Simulation summary

With DFT-r2SCAN, we obtain for AgNiLa (No. 63) a formation energy of -0.27 eV per atom.